[PBE0-D3(BJ)/SMD//B3LYP-D4] cleavage of the Si–O bond by HF in water for the SiF₃-OSiF₃ cluster model of SiO₂, with 3 extra explicit water molecules and 1 M etchant, via an associative route (remark: this method missed its lab check; the change with temperature is unreliable): log₁₀(k_TST/s⁻¹) per bond (80 °C, [etchant] = 1 M) = 6.8
[r2SCAN] Ge dangling bond back-bonded to three Si atoms near the SiO₂/relaxed Si₀.₇₅Ge₀.₂₅(001) interface, 0.5 Å into the Si0.75Ge0.25 from interface 2, total charge 0, reaction: Ge• + H2 → Ge-H + H (remark: one path at one site in one model; the released atom ends up bonded, not free; the reactants have a lower arrangement; the same calculation in HSE06 missed its lab check): ΔE‡ (forward) = 0.18 eV, reaction energy = -0.69 eV
[r2SCAN+rVV10//rev-vdW-DF2] CCHCHC(O)CHC* fragmentation step giving CHCHC* + CCHCO* on an Ru(101̄5) slab (remark: the same calculation in rev-vdW-DF2 missed its lab check): activation energy from the adsorbed reactant = 0.56 eV
[detailed balance with unit sticking on optB88-vdW//rev-vdW-DF2] SiCl₃I* on Si-terminated TaSi₂(101̄2) (remark: the same calculation in rev-vdW-DF2 missed its lab check on binding energies): log10 of the desorption rate constant in s⁻¹ at 200 °C = 10.9, log10 of the desorption rate constant in s⁻¹ at 300 °C = 11.8, log10 of the desorption rate constant in s⁻¹ at 400 °C = 12.5
[r2SCAN] ferroelectric orthorhombic HfO₂, migration of the Ru interstitial, path: the lowest for long-range travel along one line, charge +2 (remark: a rival form or path lies close; not checked against measurements): migration volume (positive if pressure raises the barrier) = 2.4 Å³, ∂E_m/∂ε_biax in the (001) plane, tensile strain positive = 0 meV/%, dE_m/dε (uniaxial stress ∥ [100], tensile ε > 0) = 45 meV/%
[ωB97M-V//r2SCAN+rVV10 with a CCSD(T) cluster correction] amorphous SiO₂ with 4.1 OH/nm², reaction O-H* + O-MoOCl3* → (O)2MoOCl2* + HCl (later ligand exchange; following O-H* + MoOCl4 → O-MoOCl3* + HCl; the grafted Mo is bonded to one O and one OH of the surface), 1.45 nm² slab cell (remark: not checked against measurements; one patch of a glass that a learned potential made): reaction energy ΔE_r to the isolated products = 0.63 eV, pre-desorption reaction energy (to adsorbed products) = 0.36 eV, desorption energy of the volatile product = 0.27 eV
[r2SCAN-D4//ωB97X-D3(BJ)] the gas-phase dissociative electron attachment e⁻ + tBuI → tBu + I⁻, parent molecule: tert-butyl iodide (remark: not checked against measurements): thermochemical threshold at 0 K = -0.93 eV
[a collision-limit estimate on r2SCAN-D4//PBE0-D3(BJ)] gas-phase reaction BCl3(NH3) → BCl3 + NH3 (remark: not checked against measurements): upper limit of log10 k∞ (k∞ in s⁻¹) at 200 °C = 7.1, upper limit of log10 k∞ (k∞ in s⁻¹) at 300 °C = 8.9, upper limit of log10 k∞ (k∞ in s⁻¹) at 400 °C = 10.2
[r2SCAN+rVV10] monolayer SnSe (SnS type), at +4% strain along the zigzag axis with the other axis held, uniform polarization reversal at fixed lattice (remark: not checked against measurements): E_barrier (polarization switching) = 45.36 meV per 4-atom cell
[RPBE//rev-vdW-DF2] RhCl(CO)2 adsorbed on Rh(111) precovered with 4.0 NH per nm², 1.01 nm² cell (remark: the same calculation in rev-vdW-DF2 missed its lab check on clean surfaces): adsorbate binding energy (negative = attractive) = -1.71 eV, shift in adsorption energy vs. the clean surface (positive if weaker) = 0.21 eV
[r2SCAN-D4//ωB97X-D3(BJ)] gas-phase dissociation Sn(tBu) → Sn + tBu (remark: not checked against measurements; an atom's spin-orbit lowering may be too small): bond dissociation energy (BDE) at 0 K = 1.56 eV
[LDA] AbC AcB-stacked antiparallel bilayer ZrSe₂, stacking sequence read from the bottom up, capital letters denote anions (remark: not checked against measurements; rough, as the gap is nearly or fully closed): E_VBM − E_vac (top side) = -5.546 eV, CBM vs. vacuum (top surface) = -5.420 eV
[ωB97M-V//ωB97X-D3(BJ)] gas-phase dissociation GeCl3(StBu)⁻ → GeCl3⁻ + StBu (remark: not checked against measurements): dissociation energy at 0 K = 0.76 eV
[LDA] w-Al₀.₆₇Sc₀.₃₃N:Ga with Ga at 8.33% of cation sites, film orientation (0001), +3% biaxial strain, single quasi-random Al₂₈Sc₁₆Ga₄N₄₈ supercell, mono-domain (remark: the same calculation in r2SCAN+rVV10 missed its lab check): d33,eff of a clamped film along the film normal = 34.05 pm/V
[DD-PBE0] an O vacancy in amorphous In-Ga-Zn oxide (In:Ga:Zn = 3:1:1), mean over sites (remark: a learned potential made the glass; not checked against measurements; only 15 of 32 sites gave a value; in r2SCAN it would probably ionise first at most sites; a larger cell would probably lower r2SCAN's barrier at most sites): smallest single-jump barrier for the vacancy to move, charge 0 = 1.75 eV
[optB88-vdW//rev-vdW-DF2] AlH(CH₃)₂ adsorbed on θ-CuAl₂(001) with Al termination (remark: the same calculation in rev-vdW-DF2 missed its lab check): adsorbate binding energy (negative = attractive) = -1.57 eV, ΔE_f (vs. Al(s), CH₄(g), H₂(g)) = 0.04 eV
[r2SCAN ΔSCF on r2SCAN+rVV10 geometries] clean TiN(100) slab, surface Ti atom (bonded to 5 N, and to C of the adsorbate; 0.1 Å below the adsorbate-free surface's top heavy atom; one of 2 alike) beside the adsorbed product of the step RuCp2 → Ru(C5H5)* + C5H5*, adsorbed at an areal density of 0.86/nm² (remark: its lab check passed, but had no case like this; its calibration, in a metal, may not carry over; the product may have lower forms): Ti 2p3/2 core-electron binding energy (CEBE) from E_F on a scale anchored to one measured line = 454.92 eV
[RPBE//rev-vdW-DF2] elementary step Rh(CH₃)(CO)₂* + H* → Rh(CO)₂* + CH₄* on Al/Rh-terminated RhAl(110): activation barrier with respect to the separately adsorbed reactants = 0.64 eV
[transition-state theory on r2SCAN+rVV10] bare molybdenum(110), reaction MoO2Cl2 → MoO2Cl* + Cl* at a full inhibitor layer of trimethoxy(propyl)silane (bound by Si(nPr)(OMe)3 → SiC5H13O2* + CH2O* + ½ H2; 2.0 per nm²), less one molecule per cell,, at a gas pressure of 10 Pa, in a 1.54 nm² simulation cell (remark: not checked against measurements; an unconfirmed saddle; with estimated vibrations): Arrhenius E_a of the reaction from the adsorbed state at 400 °C = 0.32 eV, log10 of the pre-exponential factor for the reaction from the adsorbed state in s⁻¹ at 400 °C = 13.2, log10 of the rate constant from the adsorbed state in s⁻¹ at 400 °C = 10.9, log10(k_rev/s⁻¹) at 400 °C = 9.1, log10 of the forward rate per site in s⁻¹ at 400 °C, ignoring the reverse reaction = 4.2
[DD-PBE0] O-site Cl dopant in low-density a-InGaZnO₄ (5.24 g/cc), at an O site with original bond lengths of 1.81 and 1.86 Å (Ga–O) and 2.00 Å (Zn–O) (remark: a learned potential made the glass; not checked against measurements; one site in one model; the ion has left its site, so it's more like an interstitial near a neutral vacancy): charge-state transition level (1+/1−) under the CBM = -0.04 eV
[r2SCAN] symmetric tilt grain boundary in hcp Ti with tilt axis [12̄10] and grain boundary plane (303̄4) (remark: this method missed its lab check): grain-boundary energy γ_GB = 0.67 J/m^2, excess volume per unit interface area = 0.06 angstrom
[HSE06] α-GaN, Nᵢ-Nᵢ, ground-state configuration in each charge state (remark: not checked against measurements): defect level E(+2/+1) − E_v, hydrostatic strain with ΔV/V₀ = -1.5% = 1.752 eV, defect level E(+2/+1) − E_v, hydrostatic strain with ΔV/V₀ = +1.5% = 1.797 eV, (+2/+1) charge transition level above the VBM at -2% biaxial strain in the (001) plane = 1.686 eV, (+2/+1) charge transition level above the VBM at +2% biaxial strain in the (001) plane = 1.718 eV, defect level E(+2/+1) − E_v in the most stable orientation, uniaxially stressed along [100] to -1% strain = 1.696 eV, defect level E(+2/+1) − E_v in the most stable orientation, uniaxially stressed along [100] to +1% strain = 1.738 eV
[PBEsol] β-Si₃N₄(0001) (NH₂: 6.0 nm⁻², NH: 6.0 nm⁻²), band of the Si-C stretch of CH2 bonded to C and Si (mixed with the skeletal bend at Si bonded to C, two Cl and N; 2 modes per cell) at the reacting site after the step N-H* + Si(nPr)Cl3 → N-Si(nPr)Cl2* + HCl, lateral cell size 1.5 nm² (remark: the product may have lower forms): average length of the stretching bonds = 1.860 angstrom
[HSE06 on r2SCAN geometries] amorphous In-Ga-Zn-O (In:Ga:Zn = 4:2:3), O atom (bonded to 3 In and 1 Zn; 3.77 Å from the defect) at an O vacancy (charge 0; the missing O was bonded to 4 In; nearest metals In at 2.2 Å, In at 2.2 Å, In at 2.4 Å, In at 2.4 Å and In at 3.1 Å) (remark: such values missed their lab check; a learned potential made the glass): C_Q(¹⁷O) = 4.06 MHz